formula; system; theory; remark; greatest force pulling the HfCl4 back [eV/Å]; rise of the HfCl4 at the greatest force [Å]; angle of its flight from the normal (as the HfCl4 comes clear) [degrees]; kinetic energy of its lateral motion (as the HfCl4 comes clear) [eV]; kinetic energy of its rotation and vibration (as the HfCl4 comes clear) [eV]; kinetic energy of the slab (as the HfCl4 comes clear) [eV]
reconstructed clean m-HfO2(001) surface, subsequently with O exchanged for 2 Cl (5.7 per nm²); recoil ejection of HfCl4 from the surface, E_kick = 3.703 eV away from the surface along its normal, on HfCl4 as a whole incl. bridging ligands, single run, 1 Hf-O and 2 Cl-Hf anchoring bonds, Hf 1.98 Å below the topmost atom, 1.06 nm² cell, 0 K; r2SCAN molecular dynamics; may be off, as the trajectory didn't conserve energy well; 2.81; 0.45; 28; 0.13; 0.08; 0.53